| formula | space group | case | theory | remark | result |
|---|---|---|---|---|---|
| tetragonal AgPN2 | I-42d, #122 | - | HSE06 | - | average volume per atom 11 Å³/atom |
| trigonal AlBNP | P3m1, #156 | (0001) plane strained biaxially by -0.75% | HSE12s | - | calculated energy gap 1.9 eV |
| Pb2MgS2Se | P-3m1 | - | GGA-PBEsol | - | lowest optical-branch frequency at the BZ center (negative for an imaginary mode) 50.62 cm⁻¹; κ_l,avg (300 K) 1.103 W/m-K; basal-plane (⊥ c) lattice thermal conductivity at T = 300 K 1.081 W/m-K; c-axis lattice thermal conductivity at 300 K 1.146 W/m-K; directionally averaged lattice thermal conductivity at 300 K without isotope scattering 1.105 W/m-K |
| orthorhombic Bi2CaBaO4I2 | Amm2, #38 | - | r²SCAN | - | enthalpy of formation -2.0 eV/atom |
| monoclinic InAuTe4 | C2/m, #12 | (001) plane strained biaxially by +3% | v2-sregTM | - | electronic density of states near the Fermi level (within about 0.2 eV) 0.565 states/eV per atom |
| cubic AlRhTiMg | F-43m, #216 | - | PET-OMAD-S+D3(BJ) (machine-learned potential) | - | B_0 142 GPa |
| tetragonal BaCs2H4 | I4/mmm, #139 | - | WC | - | Debye temperature derived from elastic moduli 165.5 K |
| Hf3ZrAl2 | P-3m1 | - | GGA-PBEsol | without LO-TO splitting | ω_max(Γ) 303 cm⁻¹ |
| monoclinic HgSr2O2Cl2 | C2/m, #12 | (001) plane strained biaxially by -0.5% | GGA-PBEsol | - | calculated E_g^dir 3.871 eV |
| Mg2MoO5 | Cmcm | - | r²SCAN | - | electron effective mass 1.41 mₑ |
| cubic RhKCs2Cl6 | Fm-3m, #225 | - | r²SCAN | - | lowest optical-branch frequency at the BZ center (negative for an imaginary mode) 34.21 cm⁻¹; mean electronic dielectric constant ε_∞ 2.962; mean long-wavelength refractive index 1.721; optical birefringence (extraordinary minus ordinary) 0.000 |
| InAlBP3 | Cm | - | PET-MAD-S 1.6 (machine-learned potential) | - | G_H 56.62 GPa; Hill Young's modulus E_H 140.9 GPa; Hill-averaged Poisson ratio 0.244; H_V (empirical estimate) 8.549 GPa; polycrystalline longitudinal sound velocity 6.773 km s⁻¹; transverse acoustic velocity v_T in polycrystalline form 3.941 km s⁻¹ |